An H atom (neighbours Ga at 1.65 Å (which has 4 O), In at 2.29 Å (5 O); nearest O at 2.63 and 2.63 Å) at an O vacancy holding one H (charge 0; as H on metal; the missing O was bonded to 2 In and 2 Ga; nearest metals Ga at 2.0 Å, Ga at 2.0 Å, In at 2.5 Å, In at 2.5 Å and In at 3.5 Å) in a-In–Ga–Zn–O with cation ratio In:Ga:Zn = 2:3:1 was studied in r2SCAN (remark: not checked against measurements; a learned potential made the glass; this form is never the stable one in HSE06), where its ¹H isotropic hyperfine coupling constant equals 96 MHz, its smallest-magnitude principal value of the ¹H hyperfine tensor equals 89.0 MHz, its ¹H HFCC (intermediate-magnitude principal component) equals 91.0 MHz and its principal value of A(¹H) with the largest magnitude equals 107 MHz.